Simulation summary

## Bi$_6$Se$_4$S$_2$Te$_3$ (space group Cm)
PBEsol0 results
remark: doubtful: it includes the strain energy of another functional's geometry
energy of mixing from Bi2Se2Te and Bi2S2Te in the R-3m structure: 0.683 meV/atom